{"compound": "titanium trialuminide (TiAl3)", "system": "(111)-cut slab, around 9 Å in thickness", "method": "LDA", "E_vac − EF [eV]": 4.56}